First-principles data

LDA gives tetragonal La2Ru3RhGe4 (space group P-4m2) a density of states within about 0.4 eV of the Fermi energy of 0.474 states/eV per atom.

HSE predicts that Sc incorporated on the Sn sublattice in stannite Cu2CdSnSe4 (1 in 4) (remark: doubtful: it includes the strain energy of another functional's geometry) has a ΔE_sub of -2.14 eV.

r²SCAN+D3(BJ)-ATM predicts that P incorporated on the O sublattice (site 3 of 6) in monoclinic VO3 (space group C2/m) (8.33% P) has a total magnetic moment per cell of 3 μB and a maximum site-projected spin moment of 1.087 μB.

HSE gives cubic Cs4Cl3Br (space group Pm-3m) a calculated maximum bandgap in the neighbourhood of the Fermi energy of 5.798 eV and a calculated HOMO-LUMO energy gap ΔEHL of 5.798 eV.

r²SCAN+D3(BJ) predicts that a 2D slab of tetragonal HfTe (space group P4/nmm) (1 layer) has an average nearest-neighbor distance of 2.941 Å, a vertical distance between the top and bottom atoms of 4.380 Å and a cell length a of 3.699 Å.

r²SCAN predicts that IrB3 (space group P63/mmc) has a cell length a of 2.929 Å, a length of lattice vector c of 9.184 Å, a ρ of 10.93 g/cm3, an average nearest-neighbor distance of 1.826 Å and a shortest interatomic contact of 1.587 Å.

HISS gives a 2D slab of tetragonal HgI2 (space group I4_1/amd) (2 layers) a CBM depth below vacuum of 4.31 eV.

LDA gives orthorhombic CaZnIn4 (space group Cmcm) (remark: doubtful: it includes the strain energy of another functional's geometry) an E_form of -0.23 eV/atom.

HSE predicts that Hf2ZrNi4Ge2Si2 (space group Imm2) has a V/N of 14.3 Å^3/atom.

r²SCAN+SOC gives the (11-20) surface of BaSrIrGa (space group R3m) (6.5 Å film) a calculated VBM–CBM gap of 0.00 eV.

r²SCAN gives P substituting for N in SrIrBN (space group P4/nmm) (1 in 8) a cell length a of 3.819 Å, a length of lattice vector c of 8.134 Å, a mean shortest interatomic distance from the doping site of 1.901 Å and a volume change per atom of 3.429 %.

GGA-PBEsol predicts that trigonal Ti5V7(10-10) surface (space group P-3m1) (4.3 Å film) has a γ_surf of 2.24 J m-2.